{"compound": "gas-phase ion-pair formation e⁻ + BH(NEtMe) → B(NEtMe)⁺ + H⁻ + e⁻", "method": "PBE0-D3(BJ)//ωB97X-D3(BJ)", "remark": "not checked against measurements", "thermochemical threshold at 0 K [eV]": 10.27}
{"compound": "gas-phase reaction GaH(NMe2)2 → Ga(NMe2)2 + H", "method": "ωB97M-V//PBE0-D3(BJ)", "remark": "not checked against measurements", "bond-breaking enthalpy at 298 K [kJ mol⁻¹]": 345.4, "Gibbs free energy of reaction at 298 K and 1 bar [kJ mol⁻¹]": 310, "Gibbs free energy of reaction at 500 K and 1 bar [kJ mol⁻¹]": 285, "Gibbs free energy of reaction at 700 K and 1 bar [kJ mol⁻¹]": 260}
{"compound": "alpha-cristobalite SiO2 (101) surface carrying 4.9 × 10¹⁴ single silanols/cm²", "system": "band of the Si-O stretch of OH bonded to Hf and Si (mixed with the motion of the slab's own bonds; one mode per cell) at the reacting site after the step Hf-O-H* + ZrCl4 → Hf-O-ZrCl3* + HCl (earlier: HfCl4 binds at O-H and loses Cl as HCl, then H2O replaces the grafted group's Cl with OH, releasing HCl (three times)), cell area 1.6 nm²", "method": "r2SCAN+rVV10", "remark": "the product may have lower forms", "average length of the bonds undergoing the stretching vibration [angstrom]": 1.686, "Cartesian IFC between the bonded atoms in the bond direction [eV/Å²]": 17.3}
{"compound": "wurtzite-type AlN containing Ge at 18.8% of cation sites and charge-balancing cation vacancies at 6.25% of cation sites", "system": "zero pressure, one Al36Ge9N48 SQS", "method": "DFT-PBEsol", "remark": "the same calculation in r2SCAN+rVV10 missed its lab check", "ε∞ perpendicular to c": 4.79, "ε∞ parallel to c": 4.98}
{"compound": "adsorbed H2O on Al/Co-terminated CoAl(110)", "method": "optB88-vdW//rev-vdW-DF2", "remark": "the same calculation in rev-vdW-DF2 missed its lab check on binding energies", "harmonic Gibbs free energy of adsorption at 10 Pa and 200 °C [eV]": 0.60, "harmonic Gibbs free energy of adsorption at 10 Pa and 300 °C [eV]": 0.81, "harmonic Gibbs free energy of adsorption at 10 Pa and 400 °C [eV]": 1.01}
{"compound": "gas-phase dissociative ionization e⁻ + SiF(NMe2) → SiF⁺ + NMe2 + 2 e⁻", "method": "r2SCAN-D4//ωB97X-D3(BJ)", "remark": "not checked against measurements", "thermochemical threshold at 0 K [eV]": 11.54}
{"compound": "gas-phase DEA channel AlH2(CF3) + e⁻ → AlH2 + CF3⁻", "method": "r2SCAN-D4//ωB97X-D3(BJ)", "remark": "not checked against measurements", "thermochemical threshold at 0 K [eV]": 1.58}
{"compound": "gaseous MoHI2", "method": "ωB97M(2)//PBE0-D3(BJ)", "ΔE(BS doublet − quartet) [kJ mol⁻¹]": 63.9}
{"compound": "Cu", "space_group": "No. 225", "system": "cleavage fracture on a (111) plane decorated with S_Cu substitutional defects, 1 S per 4 primitive in-plane unit cells (planar density 4.52 × 10¹⁴ cm⁻²), electrically neutral cell, fracture plane between layers initially 2.06 Å apart", "method": "DFT-r2SCAN", "cleavage stress σ at an opening of 0.25 Å (unrelaxed) [GPa]": 12.9, "cleavage stress σ at an opening of 0.45 Å (unrelaxed) [GPa]": 15.1, "cleavage stress σ at an opening of 0.65 Å (unrelaxed) [GPa]": 14.4, "cleavage stress σ at an opening of 0.9 Å (unrelaxed) [GPa]": 12.0, "cleavage stress σ at an opening of 1.4 Å (unrelaxed) [GPa]": 7.20, "cleavage stress σ at an opening of 2.2 Å (unrelaxed) [GPa]": 2.72}
{"compound": "H:Ge(001)-2×1 with one As atom paired with the first atom in its dimer", "system": "reaction H* + H* → H2(g) (recombinative desorption) at neighbouring atoms of two dimers in one row (Ge-H and Ge-H), H-free As, 2.56 nm² cell", "method": "r2SCAN+rVV10", "remark": "this method missed its lab check on barriers", "ΔE‡ [eV]": 1.64, "activation energy of the reverse reaction starting from the adsorbed products [eV]": 0.16}
{"compound": "aqueous cleavage of the Al-F bond of AlF2(H2O)3-F by F⁻", "system": "3 additional explicit H₂O, etchant at 1 mol L⁻¹, path starting with binding of the new group at the metal center", "method": "PBE0-D3(BJ)/SMD//B3LYP-D4", "remark": "this method missed its lab check; ωB97M-V's barriers on metals are below measured ones", "overall free-energy barrier ΔG‡ (25 °C, largest climb from the reactants or any earlier minimum) [kJ mol⁻¹]": 48.4, "log₁₀(k_TST/s⁻¹) per bond (25 °C, [etchant] = 1 M)": 4.3}
{"compound": "gas-phase reaction SnH3(vinyl) → SnH3 + vinyl", "method": "a collision-limit estimate on r2SCAN-D4//PBE0-D3(BJ)", "remark": "not checked against measurements", "log10 of an upper bound on the high-pressure rate constant in s⁻¹ at 200 °C": -13.4, "log10 of an upper bound on the high-pressure rate constant in s⁻¹ at 300 °C": -7.9, "log10 of an upper bound on the high-pressure rate constant in s⁻¹ at 400 °C": -4.1}
{"compound": "the reaction CH2NH2* → CH2* + NH2* on Si-terminated C49-TiSi2(021) (axes a < c < b)", "method": "harmonic transition-state theory on RPBE//rev-vdW-DF2", "log10(kf/s⁻¹) at 200 °C": -2.9, "log10(kf/s⁻¹) at 300 °C": -0.1, "log10(kf/s⁻¹) at 400 °C": 1.9, "log10 of the site-normalized backward rate constant in s⁻¹ at unit coverages, 300 °C": -7.7}
{"compound": "La–Bi pair (neutral atoms, isolated)", "system": "lowest-energy electronic state found", "method": "scalar-relativistic r2SCAN", "energy difference ΔE between the second-lowest and lowest electronic configurations found at a separation of 1.6 Å [eV]": 0.21, "energy difference ΔE between the second-lowest and lowest electronic configurations found at a separation of 1.8 Å [eV]": 0.44, "energy difference ΔE between the second-lowest and lowest electronic configurations found at a separation of 2 Å [eV]": 0.39, "energy difference ΔE between the second-lowest and lowest electronic configurations found at a separation of 2.2 Å [eV]": 0.02, "energy difference ΔE between the second-lowest and lowest electronic configurations found at a separation of 2.4 Å [eV]": 0.31, "energy difference ΔE between the second-lowest and lowest electronic configurations found at a separation of 2.6 Å [eV]": 0.49}
{"compound": "amorphous In-Ga-Zn oxide (In:Ga:Zn = 1:2:1)", "system": "Ga atom (bonded to 4 O at 1.85 to 1.87 Å), defect-free, quenched sample 3", "method": "r2SCAN with semicore states", "remark": "such values missed their lab check; a learned potential made the glass; the sign means little, as η is near 1", "⁷¹Ga C_Q [MHz]": 13.6}
{"compound": "bare monoclinic HfO2(-111)", "system": "one impact of a neutral 50 eV Ar atom, incident along the normal, on a line that passes 0.83 Å from O 1.0 Å below the top and 1.46 Å from Hf 1.5 Å below the top, slab at 0 K, at the moment of the greatest force on the projectile", "method": "r2SCAN+rVV10 on r2SCAN geometries", "remark": "not checked against measurements; one trajectory, not a mean", "potential energy U, with U = 0 for the slab at rest and the projectile infinitely far away [eV]": 22.34}